First-principles data

We ran PBE0-D3(BJ) on gaseous ZnEt2(NH3) and found that its coordination bond length Zn-C, central atom to ligand is 1.969 Å, its coordination bond length Zn-N, central atom to ligand is 2.338 Å, its intrinsic atomic orbital partial charge on the central zinc is 1.21 e and its q(Zn) of the central atom from Bader analysis is 0.85 e.
When the ligand-exchange pathway from Zn(C2H5)2 + Al(CH3)3 to Zn(C2H5)(CH3) + Al(C2H5)(CH3)2 in the gas phase is calculated with ωB97X-D3(BJ), the bond length r(Zn–C) (reactant 1, reacting bond) is 1.96 Å, the MBO of the reacting Zn–C bond in reactant 1 is 0.97, the Hirshfeld stockholder charge of the first reactant's zinc atom is 0.48 e, the r(Al-C) for the reacting bond of reactant 2 is 1.96 Å, the MBO of the reacting Al–C bond in reactant 2 is 1.05 and the Hirshfeld (stockholder) charge of aluminum in the second reactant is 0.59 e.
When the transition state of the gas-phase ligand exchange Zn(CH3)2 + Zn(C2H5)2 → Zn(C2H5)(CH3) + Zn(C2H5)(CH3) (on the singlet potential energy surface) is calculated with ωB97X-D3(BJ), the Zn-C distance (longer forming bond) is 2.23 Å and the Zn-C Mayer bond order (longer forming bond) is 0.44.
We ran PBE0-D3(BJ) on gaseous ZnEt2(OH2) and found that its coordination bond length Zn-C, central atom to ligand is 1.957 Å, its coordination bond length Zn-O, central atom to ligand is 2.428 Å, its intrinsic atomic orbital partial charge on the central zinc is 1.19 e and its q(Zn) of the central atom from Bader analysis is 0.85 e.
We ran ωB97X-D3(BJ) on gaseous ZnMe2(thf) (name: dimethyl(tetrahydrofuran)zinc) and found that its distance from central Zn to ligand C is 1.963 Å, its distance between the zinc and oxygen atoms is 2.353 Å, its C–Zn–C valence angle is 163 ° and its bond angle ∠(C–Zn–O) is 99 °.
When gaseous Zn(iBu)Cl is calculated with PBE0-D3(BJ), the coordination bond length Zn-C, central atom to ligand is 1.929 Å, the coordination bond length Zn-Cl, central atom to ligand is 2.096 Å, the intrinsic atomic orbital partial charge on the central zinc is 1.20 e and the q(Zn) of the central atom from Bader analysis is 0.91 e.
When gaseous ZnMe(SiH3)⁺ (doublet, cation of: methyl(silyl)zinc) is calculated with ωB97X-D3(BJ), the distance between the zinc and carbon atoms is 2.027 Å, the distance between the zinc and silicon atoms is 2.517 Å and the bond angle ∠(C–Zn–Si) is 179 °.
We ran ωB97X-D3(BJ) on the product adduct in the gas-phase ligand-exchange reaction of Zn(C2H5)2 with AlI3 to give Zn(C2H5)I and Al(C2H5)I2 (spin singlet) and found that its Zn–C distance (bond broken in the reaction) is 4.80 Å, its Zn-C MBO (bond broken on reaction) is 0.00, its Al–I distance (bond broken in the reaction) is 2.57 Å, its Al-I MBO (bond broken on reaction) is 0.78, its d(Zn–I) for the bond formed by the reaction is 2.73 Å and its Mayer bond order for the zinc–iodine bond established in the course of the reaction is 0.51.
We ran ωB97X-D3(BJ) on the transition structure for the gas-phase insertion reaction between Zn(CH3)2 and SiF2 to give Zn(SiF2CH3)(CH3) (on the singlet potential energy surface) and found that its breaking Zn–C bond length is 2.10 Å, its Mayer bond order of the breaking Zn–C bond is 0.61, its forming Zn–Si bond length is 2.37 Å, its Mayer bond order of the forming Zn-Si bond is 0.71, its forming Si–C bond length is 2.38 Å and its Mayer bond order of the forming Si-C bond is 0.49.
We ran ωB97X-D3(BJ) on the saddle point for the gas-phase Zn(C2H5)2 + Si2H6 → Zn(C2H5)(SiH3) + SiH3CH2CH3 silylation reaction (on the singlet potential energy surface) and found that its breaking Zn–C bond length is 2.13 Å, its Mayer bond order of the breaking Zn–C bond is 0.51, its Si···Si distance (breaking bond) is 2.68 Å, its MBO(Si–Si) for the bond being broken is 0.45, its forming Zn–Si bond length is 2.46 Å and its Mayer bond order of the forming Zn-Si bond is 0.57.
We ran ωB97X-D3(BJ) on gaseous ZnEtI (name: ethyliodozinc) and found that its distance from central Zn to ligand C is 1.945 Å, its distance between the zinc and iodine atoms is 2.419 Å and its bond angle ∠(C–Zn–I) is 180 °.
We ran ωB97X-D3(BJ) on gaseous ZnMeCl⁺ (doublet, cation of: chloro(methyl)zinc) and found that its distance between the zinc and carbon atoms is 2.182 Å, its distance between the zinc and chlorine atoms is 2.055 Å and its bond angle ∠(C–Zn–Cl) is 180 °.